Simulation summary

At the r²SCAN level, SmMoO4F (space group P21/c) shows a mean on-site interatomic force constant (IFC) for Sm of 219 N/m, a mean on-site interatomic force constant (IFC) for Mo of 949 N/m, a mean on-site interatomic force constant (IFC) for O of 259 N/m and a mean on-site interatomic force constant (IFC) for F of 97 N/m.

According to r²SCAN, Pd2In3 (space group P-3m1) has a mean on-site interatomic force constant (IFC) for Pd of 94 N/m and a mean on-site interatomic force constant (IFC) for In of 101 N/m.

At the r²SCAN+rVV10 level, Er5Sb3 (space group P63/mcm) shows a mean on-site interatomic force constant (IFC) for Er of 104 N/m and a mean on-site interatomic force constant (IFC) for Sb of 120 N/m.

According to r²SCAN+rVV10, NaH6TeO6F (space group R3) has a mean on-site interatomic force constant (IFC) for Na of 55 N/m, a mean on-site interatomic force constant (IFC) for H of 213 N/m, a mean on-site interatomic force constant (IFC) for Te of 839 N/m, a mean on-site interatomic force constant (IFC) for O of 389 N/m and a mean on-site interatomic force constant (IFC) for F of 90 N/m.